First-principles data

DFT-PBEsol gives CaF2-type CoSi$_2$ (111) (18.4 Å thick) a DOS near E$_F$ (about ±0.2 eV) of 0.476 states/eV per atom.
AM05 predicts that a (001) film of PtCu2Al2 (about 13 Å thick ({110} on the underlying tetragonal axes), with Ag for the outermost Cu) has a DOS near E$_F$ (about ±0.2 eV) of 0.313 states/eV per atom.
DFT-r2SCAN predicts that Nb$_2$Mo$_3$ (100) [No. 12] (13.0 Å thick) has a DOS near E$_F$ (about ±0.2 eV) of 0.711 states/eV per atom.
DFT-PBEsol gives ordered W$_{0.5}$Mo$_{0.5}$Si$_2$ (110) [No. 67] (3.9 Å thick) a DOS near E$_F$ (about ±0.2 eV) of 0.682 states/eV per atom.
r²SCAN+SOC predicts that ZrTa$_2$C$_3$ (10-10) [No. 164] (11.0 Å thick) has a DOS near E$_F$ (about ±0.2 eV) of 0.261 states/eV per atom.
DFT-PBEsol gives InLiO (110) [No. 123] (10.4 Å thick) a DOS near E$_F$ (about ±0.2 eV) of 0.144 states/eV per atom.
DFT-PBEsol gives a (11-20) film of LiPt (about 8 Å thick, with In for the outermost Li) a DOS near E$_F$ (about ±0.2 eV) of 0.489 states/eV per atom.
DFT-PBEsol gives CuBi2 [I4/mcm] a DOS near E$_F$ (about ±0.2 eV) of 0.513 states/eV per atom.
optB88-vdW gives ordered NbAs$_{0.5}$P$_{0.5}$ (010) [No. 44] (5.1 Å thick) a DOS near E$_F$ (about ±0.2 eV) of 0.964 states/eV per atom.
DFT-PBEsol gives PtSn$_4$ [No. 68] a DOS near E$_F$ (about ±0.2 eV) of 0.318 states/eV per atom.
DFT-r2SCAN predicts that the (110) surface of rock-salt YBi [Fm-3m] (11.0 Å film) has a DOS near E$_F$ (about ±0.2 eV) of 0.284 states/eV per atom.
WC predicts that the (010) surface of Y2AlSnSi2 [C2/m] (8.3 Å film) has a DOS near E$_F$ (about ±0.2 eV) of 0.437 states/eV per atom.
DFT-PBE predicts that Li$_2$Au$_5$ (110) [No. 12] (8.0 Å thick) (remark: doubtful) has a DOS near E$_F$ (about ±0.2 eV) of 0.272 states/eV per atom.
revPBE gives TaSi$_2$ (001) [No. 139] (8.2 Å thick) a DOS near E$_F$ (about ±0.2 eV) of 0.376 states/eV per atom.
DFT-r2SCAN predicts that AgY (110) [No. 221] (10.1 Å thick) has a DOS near E$_F$ (about ±0.2 eV) of 0.825 states/eV per atom.
DFT-PBEsol predicts that ordered Hf$_{0.4}$Zr$_{0.6}$N (100) [No. 12] (13.9 Å thick) has a DOS near E$_F$ (about ±0.2 eV) of 0.327 states/eV per atom.
DFT-r2SCAN gives the (100) surface of Ga2Ta3 [P4/mbm] (13.7 Å film) a DOS near E$_F$ (about ±0.2 eV) of 0.522 states/eV per atom.
DFT-PBEsol gives orthorhombic PtSi (010) [No. 62] (3.6 Å thick) a DOS near E$_F$ (about ±0.2 eV) of 0.629 states/eV per atom.
r²SCAN+D3(BJ)-ATM predicts that an atomically thin sheet of 1T-TiSe$_2$ [No. 164] (2-layer) has a DOS near E$_F$ (about ±0.2 eV) of 0.179 states/eV per atom.
DFT-PBEsol gives rutile WO$_2$ (100) [No. 136] (7.5 Å thick) a DOS near E$_F$ (about ±0.2 eV) of 0.370 states/eV per atom.
WC gives 3R-CaSi$_2$ (11-20) (3.8 Å thick) a DOS near E$_F$ (about ±0.2 eV) of 0.373 states/eV per atom.
DFT-r2SCAN gives a (111)-oriented film of Ru (approximately 11 Å thick, with Cu on the outermost Ru sites) a DOS near E$_F$ (about ±0.2 eV) of 0.874 states/eV per atom.
revPBE predicts that Si$_2$CGe [No. 160] has a DOS near E$_F$ (about ±0.2 eV) of 0.121 states/eV per atom.
DFT-PBEsol predicts that a (0001)-oriented film of FeCo$_2$ (around 12 Å thick, {111} surface in the parent cubic setting, substitutional Ir on the outermost Co sites) has a DOS near E$_F$ (about ±0.2 eV) of 1.350 states/eV per atom and a maximum spin magnetic moment on a single atom of 2.004 μB.